## In2Ga4PSbAs4 (Pm)
GGA-PBE results
ΔE_mix vs. Pm In2Ga4PAs5 and Pm In2Ga4PSb5: 12.48 meV atom⁻¹

## monoclinic Pt1 S2 Se2 Sn1 (#10)
LDA results
remark: doubtful: it includes the strain energy of another functional's geometry
formation energy from the elements: -0.44 eV atom⁻¹

## rhombohedral C1 N1 Ti2 (#166), neutral hydrogen in an interstitial position, cell size N_atoms = 28
r²SCAN results
density of states within about 0.4 eV of the Fermi energy: 0.298 states/eV per atom

## orthorhombic As1 Mn1 (#62), (100) face, slab thickness = 8.1 Å
GGA-PBEsol results
E_vac − E_F: 4.90 eV